With HSE06 hybrid DFT, we obtain for P on Si's site next to a vacancy of O in α-quartz SiO2 (space group P3221) (net spin 1 μB at charge 0 and 0 μB at charge -1, in a metastable form at charge -1) a (0/-) acceptor level above the valence band of 6.13 eV and a (0/-) acceptor level below the conduction band of 1.69 eV.
Calculations on a neutral C atom on N's site in clean AlN(10-10) surface (1.23 nm² cell) with RPBE//r2SCAN+rVV10 (remark: r2SCAN+rVV10 missed its lab check) yield a surface segregation energy referenced to layer 6, negative if favored of -0.65 eV, a ΔE_seg(L6→L2), negative for favourable segregation of -0.49 eV, an E_seg (layer 6 → layer 3), negative if favorable of -0.15 eV and a ΔE_seg (L6 → L4), <0 favourable of -0.10 eV.
Calculations on the N-terminated rock-salt TiN(111) / Al-terminated θ-CuAl2(110) junction (listed from the bottom up, matched at 19:7 surface cells, strained by up to 1.4%, each crystal's close-packed rows turned from the last one's by 10°) with LAK + Landauer transport (remark: the same calculation in r2SCAN missed its lab check on sharp joins of pure metals; an idealized interface; may not be converged; a layer is distorted or partly rebuilt; a lower structure may exist) yield an area-specific resistance of 3.96 fΩ m², an average reflection probability for electrons incident from the lower TiN of 84.5 %, a mean electron reflection probability for incidence from the upper CuAl₂ of 77.1 % and a Landauer conductance per unit cross-sectional area of 0.2040 ×10¹⁵ S/m².
Calculations on antisite Ni on the Si sublattice in NiSi (space group Pnma) with r2SCAN + defect scattering theory (remark: not checked against measurements) yield a direction-averaged residual resistivity per atomic percent in the dilute limit of 10.5 μΩ cm per at.%, a specific residual resistivity along the a axis (dilute limit) of 7.71 μΩ cm per at.%, a b-axis residual resistivity per atomic percent in the dilute limit of 10.7 μΩ cm per at.% and a specific residual resistivity along the c axis (dilute limit) of 13.2 μΩ cm per at.%.
With r2SCAN meta-GGA, we obtain for P on Si's site next to interstitial H in beta-Si3N4 (space group P63/m) (charge 0, Cs symmetry, atom: the defect's H, with 1 N as neighbours) an Einstein frequency along the stiffest axis (all other atoms fixed) of 3533 1/cm, an Einstein wavenumber along the intermediate principal axis (all other atoms fixed) of 1026 1/cm and an Einstein wavenumber along the softest principal axis (all other atoms fixed) of 367 1/cm.
Calculations on vacancies created by randomly removing Ta atoms in TaN (space group P-6m2) (11.8 per 100 lattice sites, or 24% of the Ta sites) with LDA on PBEsol geometries (remark: a cell changed shape, which a film might not allow) yield a density of states at the Fermi level of 0.27 states/(eV atom).
Calculations on an isolated neutral Co–Ag atom pair (lowest electronic state found, spin-unrestricted) with scalar-relativistic Hartree-Fock (remark: unlike r2SCAN's) yield a 2M_S at R = 1.1 Å of 4, a 2M_S at R = 1.2 Å of 4, a 2M_S at R = 1.3 Å of 4, a 2M_S at R = 1.4 Å of 4, a 2M_S at R = 1.5 Å of 4 and a 2M_S at R = 1.6 Å of 4.
With ωB97X-D3(BJ), we obtain for gaseous Si(NEt2)⁺ (singlet, cation of: (diethylamido)silicon) a zero-point vibrational energy (ZPVE) of 3.812 eV.